With r2SCAN with HSE06 band edges, we obtain for Fe on Sr's site in cubic SrTiO3 (Pm-3m) (remark: this method missed its lab check on levels) a zero phonon line (electron capture at charge +2) of 2.11 eV, a relaxation energy (electron capture at charge +2) of 1.11 eV, a mean phonon energy (electron capture at charge +2) of 71 meV, a lower bound on the Huang Rhys factor (electron capture at charge +2) of 15.6, a classical barrier to nonradiative capture (electron capture at charge +2) of 0.22 eV and an emission width at 300 K (electron capture at charge +2) of 0.70 eV. With r2SCAN with HSE06 band edges + a polaron self-interaction correction, we obtain for a F_O center in zircon (ZrSiO₄) (remark: a charge may not be stable; this method missed its lab check on levels) a zero phonon line (hole capture at charge 0) of 5.28 eV, a relaxation energy (hole capture at charge 0) of 0.82 eV, a mean phonon energy (hole capture at charge 0) of 92 meV, a lower bound on the Huang Rhys factor (hole capture at charge 0) of 8.9, a classical barrier to nonradiative capture (hole capture at charge 0) of 6.12 eV and an emission width at 300 K (hole capture at charge 0) of 0.66 eV. Calculations on interstitial Pt in MgO (Fm-3m) with DD-RSH-CAM (remark: a lower state may be missing; a charge may not be stable; this method missed its lab check on levels) yield a zero phonon line (electron capture at charge +1) of 4.44 eV, a relaxation energy (electron capture at charge +1) of 1.58 eV, a mean phonon energy (electron capture at charge +1) of 67 meV, a lower bound on the Huang Rhys factor (electron capture at charge +1) of 23.7, a classical barrier to nonradiative capture (electron capture at charge +1) of 1.30 eV and an emission peak if radiative (electron capture at charge +1) of 2.87 eV. With DD-RSH-CAM, we obtain for a Ti_In center in ZnInGaO₄ (R3m, No. 160) (remark: this method missed its lab check on levels) a zero phonon line (hole capture at charge 0) of 3.87 eV, a relaxation energy (hole capture at charge 0) of 1.22 eV, a mean phonon energy (hole capture at charge 0) of 67 meV, a lower bound on the Huang Rhys factor (hole capture at charge 0) of 18.2, a classical barrier to nonradiative capture (hole capture at charge 0) of 1.43 eV and an emission peak if radiative (hole capture at charge 0) of 2.64 eV. With r2SCAN with HSE06 band edges + a polaron self-interaction correction, we obtain for a Cᵢ center in rutile TiO₂ (remark: a lower state may be missing) a zero phonon line (hole capture at charge +3) of 3.09 eV, a relaxation energy (hole capture at charge +3) of 0.77 eV, a mean phonon energy (hole capture at charge +3) of 87 meV, a lower bound on the Huang Rhys factor (hole capture at charge +3) of 8.8, a classical barrier to nonradiative capture (hole capture at charge +3) of 1.76 eV and an emission width at 300 K (hole capture at charge +3) of 0.63 eV. With HSE06, we obtain for a Ni_Si center in zinc blende GeSi (remark: this method missed its lab check on levels) a zero phonon line (electron capture at charge 0) of 0.70 eV. With HSE06, we obtain for Ti on Zr's site in HfZrO4 (Cmmm) (remark: this method missed its lab check on levels) a zero phonon line (hole capture at charge -1) of 3.58 eV, a relaxation energy (hole capture at charge -1) of 1.20 eV, a mean phonon energy (hole capture at charge -1) of 75 meV, a lower bound on the Huang Rhys factor (hole capture at charge -1) of 15.9, a classical barrier to nonradiative capture (hole capture at charge -1) of 1.18 eV and an emission peak if radiative (hole capture at charge -1) of 2.38 eV. Calculations on a Li_Hf center in o-HfO₂ (Pca2₁, No. 29) with r2SCAN with HSE06 band edges yield a zero phonon line (electron capture at charge -1) of 4.30 eV, a relaxation energy (electron capture at charge -1) of 3.89 eV, a mean phonon energy (electron capture at charge -1) of 59 meV, a lower bound on the Huang Rhys factor (electron capture at charge -1) of 66.3 and a classical barrier to nonradiative capture (electron capture at charge -1) of 0.01 eV. With HSE06, we obtain for a Bᵢ center in B-Ta₂O₅ (remark: a lower state may be missing; this method missed its lab check on levels) a zero phonon line (hole capture at charge +2) of 4.16 eV, a relaxation energy (hole capture at charge +2) of 0.85 eV, a mean phonon energy (hole capture at charge +2) of 92 meV, a lower bound on the Huang Rhys factor (hole capture at charge +2) of 9.2, a classical barrier to nonradiative capture (hole capture at charge +2) of 3.22 eV and an emission peak if radiative (hole capture at charge +2) of 3.31 eV. Calculations on a N_O center in monoclinic ZrO₂ (P2₁/c, No. 14) (4e Wyckoff site with mixed coordination by zirconium (3) and oxygen (1), ⟨d⟩ = 2.21 Å over all neighbours) with DD-RSH-CAM (remark: a charge may not be stable; this method missed its lab check on levels) yield a zero phonon line (electron capture at charge 0) of 3.49 eV, a relaxation energy (electron capture at charge 0) of 1.23 eV, a mean phonon energy (electron capture at charge 0) of 56 meV, a lower bound on the Huang Rhys factor (electron capture at charge 0) of 22.1, a classical barrier to nonradiative capture (electron capture at charge 0) of 1.04 eV and an emission peak if radiative (electron capture at charge 0) of 2.26 eV. With r2SCAN with HSE06 band edges + a polaron self-interaction correction, we obtain for a F_O center in Pb₂ZrTiO₆ (R3m, No. 160) (Wyckoff position 9b, coordinated by 1 Ti and 1 Zr at 2.05 Å on average) (remark: this method missed its lab check on levels) a zero phonon line (hole capture at charge 0) of 3.25 eV, a relaxation energy (hole capture at charge 0) of 0.80 eV, a mean phonon energy (hole capture at charge 0) of 80 meV, a classical barrier to nonradiative capture (hole capture at charge 0) of 1.88 eV and an emission width at 300 K (hole capture at charge 0) of 0.62 eV. With HSE06, we obtain for a N_O center in bixbyite In₂O₃ (remark: not checked against measurements) a zero phonon line (hole capture at charge -1) of 1.92 eV, a relaxation energy (hole capture at charge -1) of 0.91 eV, a mean phonon energy (hole capture at charge -1) of 47 meV, a lower bound on the Huang Rhys factor (hole capture at charge -1) of 19.5, a classical barrier to nonradiative capture (hole capture at charge -1) of 0.28 eV and an emission peak if radiative (hole capture at charge -1) of 1.01 eV.